Formula & Space group & System & Theory & Remark & Result & lab value \\
\hline
Re2WMoO12 & P4mm & - & MACE-MPA-0 (machine-learned potential) & - & average volume per atom 14 Å^3/atom & - \\
spinel CuTiCrS4 & Imma, No. 74 & - & DFT (LDA) & doubtful: it includes the strain energy of another functional's geometry & energy relative to the composition-weighted average of CuTi2S4 and CuCr2S4 in their Fd-3m forms 3.238 meV per atom & - \\
monoclinic MoSe2 & P21/m, No. 11 & nanosheet, 4 layers thick & MACE-MPA-0+D3(BJ) (machine-learned potential) & - & cleaving energy 0.5 J/m^2 & - \\
rhombohedral In5P2As3 & R3m, No. 160 & - & DFT-PBE & - & lowest q = 0 optical phonon frequency ν_opt (minus sign if imaginary) 31.87 cm^-1 & - \\
In2AlAs3 & P3m1 & (11-20) surface, 8.4 Å film & HSE06@PBE & - & electron affinity χ 3.7 eV & - \\
monoclinic Cd3SeTe2 & C2, No. 5 & - & DFT (r2SCAN) & - & lattice parameter a 7.607 angstrom; cell length b 4.527 angstrom; unit cell dimension c 10.26 angstrom & - \\
zinc-blende GaAs & F-43m, No. 216 & - & DFT-PBEsol & - & lattice parameter a 5.659 angstrom; density 5.301 g/cc; mean nearest-neighbour (NN) spacing 2.451 angstrom; average nearest-neighbor distance around As (CN = 4) 2.451 angstrom & a = 5.654 Å (zinc blende, 300 K), density 5.318 g/cm³ (cubic, 300 K) \\
CoAl4 & R-3m & (10-11) surface, 9.8 Å film & PW91 & - & density of states N(E) averaged over approximately EF ± 0.2 eV 0.603 states/eV per atom; spin polarisation near the Fermi level -6.55 %; max. atomic spin moment ms 0.799 μ_B & - \\